Calculated properties

Formula, Case, Method, Remark, Result
pristine α-Al₂O₃(0001), "surface Al atom (bonded to 3 O, and to F of the adsorbate; 0.3 Å above the adsorbate-free surface's top heavy atom) beside intact adsorbed SiF4, surface coverage 0.73 nm⁻²", PBEsol ΔSCF on r²SCAN+rVV10 geometries, "its lab check passed, but had no case like this; partly dissociated, with a bond stretched by over 18%; its calibration, in a metal, may not carry over; a bond of the surface opens", "core-level Al 2p3/2 binding energy (from the vacuum level of the adsorbate-free surface, calibrated to one measured line) 78.89 eV"
bare RuAl(110), "surface Al atom (bonded to 6 Ru and 2 Al, and to O of the adsorbate; level with the adsorbate-free surface's top heavy atom; one of 2 alike) beside reacted H2O2 (split into 2 × OH (on Al and Ru)), coverage 1.00 per nm²", PBEsol ΔSCF on r²SCAN+rVV10 geometries, "its lab check passed, but had no case like this; its calibration, in a metal, may not carry over; other products may be lower", "core-level Al 2p3/2 binding energy (from the Fermi level, calibrated to one measured line) 72.34 eV"